We ran r²SCAN + SOC on NaBaCrCl₆ [#149] and found that its m_orb(Cr) for M ∥ [1 0 −0.02] is -0.018 μB and its Cr orbital moment for magnetization along [120] is -0.018 μB.

When Ti5Cr [Cmmm] is calculated with r²SCAN + SOC, the Cr orbital moment for magnetization along the b axis is -0.017 μB and the orbital moment per Cr atom (M ∥ a) is -0.017 μB.

When MnFe₆Ga₆ [#71] is calculated with r²SCAN + SOC, the orbital moment per Mn atom (M ∥ a) is 0.020 μB and the orbital moment per Mn atom (M ∥ c) is 0.022 μB.

When Fe₂Rh [#65] is calculated with r²SCAN + SOC, the orbital moment per Rh atom (M ∥ c) is 0.064 μB and the orbital moment per Rh atom (M ∥ a) is 0.061 μB.

We ran r²SCAN + SOC on LiCrHfSe₄ [#10] and found that its m_orb(Cr) for M ∥ [0.96 0 1] is 0.009 μB and its Cr orbital moment for magnetization along the b axis is 0.007 μB.

When BiCrSe2 [R-3m] is calculated with r²SCAN + SOC, the orbital moment per Cr atom (M ∥ c) is 0.002 μB, the orbital moment per Se atom (M ∥ c) is 0.010 μB, the orbital moment per Cr atom (M ∥ a) is -0.005 μB and the orbital moment per Se atom (M ∥ a) is 0.007 μB.

When FePd₄Cu [#65] is calculated with r²SCAN + SOC, the orbital moment per Fe atom (M ∥ a) is 0.058 μB and the orbital moment per Fe atom (M ∥ c) is 0.056 μB.

We ran r²SCAN + SOC on CaEuH₂Cl₂ [#99] and found that its orbital moment per Eu atom (M ∥ c) is -0.036 μB and its orbital moment per Eu atom (M ∥ a) is -0.024 μB.

When ZrCrIn₅ [#123] is calculated with r²SCAN + SOC, the orbital moment per Cr atom (M ∥ a) is -0.017 μB.

We ran r²SCAN + SOC on Mn₂N [#12] and found that its Mn orbital moment for magnetization along the b axis is 0.000 μB and its m_orb(Mn) for M ∥ [−0.38 0 1] is 0.003 μB.

We ran r²SCAN + SOC on Ni₁₄RuIr [#38] and found that its orbital moment per Ru atom (M ∥ c) is 0.045 μB, its orbital moment per Ir atom (M ∥ c) is 0.008 μB, its orbital moment per Ru atom (M ∥ a) is 0.040 μB and its orbital moment per Ir atom (M ∥ a) is 0.011 μB.

When L12 FePt₃ is calculated with r²SCAN + SOC, the orbital moment per Fe atom (M ∥ c) is 0.051 μB, the orbital moment per Pt atom (M ∥ c) is 0.051 μB, the orbital moment per Fe atom (M ∥ a) is 0.041 μB and the orbital moment per Pt atom (M ∥ a) is 0.022 μB.

When BaYCo₄P₄ [#123] is calculated with r²SCAN + SOC, the orbital moment per Co atom (M ∥ c) is 0.020 μB, the orbital moment per Y atom (M ∥ a) is 0.006 μB and the orbital moment per Co atom (M ∥ a) is 0.019 μB.

We ran r²SCAN + SOC on Y₂MnC₂ [#62] and found that its orbital moment per Mn atom (M ∥ a) is 0.007 μB.

We ran r²SCAN + SOC on LaScNi₁₀ [#47] and found that its orbital moment per La atom (M ∥ a) is -0.007 μB and its La orbital moment for magnetization along the b axis is -0.007 μB.

We ran r²SCAN + SOC on CoRu₂B₂ [#127] and found that its orbital moment per Co atom (M ∥ c) is 0.036 μB and its orbital moment per Co atom (M ∥ a) is 0.043 μB.

We ran r²SCAN + SOC on Cr₂SnTeO₈ [#65] and found that its m_orb(Cr) for M ∥ [1 0.79 0] is -0.027 μB.

We ran r²SCAN + SOC on Fe2Al [Immm] and found that its orbital moment per Fe atom (M ∥ c) is 0.069 μB, its orbital moment per Al atom (M ∥ c) is -0.002 μB, its orbital moment per Fe atom (M ∥ a) is 0.059 μB and its orbital moment per Al atom (M ∥ a) is -0.004 μB.

When CrNi5 [P-62m] is calculated with r²SCAN + SOC, the orbital moment per Cr atom (M ∥ c) is -0.008 μB and the orbital moment per Cr atom (M ∥ a) is 0.004 μB.

We ran r²SCAN + SOC on LiRuTeO6 [P42nm] and found that its orbital moment per Ru atom (M ∥ c) is -0.017 μB and its orbital moment per Ru atom (M ∥ a) is -0.018 μB.

We ran r²SCAN + SOC on ZrCo₄Zn₈ [#139] and found that its orbital moment per Zr atom (M ∥ c) is 0.004 μB and its orbital moment per Zr atom (M ∥ a) is -0.009 μB.

We ran r²SCAN + SOC on CrNi₁₄Si [#123] and found that its orbital moment per Cr atom (M ∥ c) is 0.003 μB and its orbital moment per Cr atom (M ∥ a) is 0.006 μB.

When LiMnTiO₄ [#15] is calculated with r²SCAN + SOC, the m_orb(Mn) for M ∥ [0.49 0 1] is -0.019 μB and the Mn orbital moment for magnetization along the b axis is -0.004 μB.

When TiV6Cr2 [C2/m] is calculated with r²SCAN + SOC, the m_orb(Ti) for M ∥ [0.60 0 1] is -0.004 μB and the m_orb(Cr) for M ∥ [0.60 0 1] is -0.004 μB.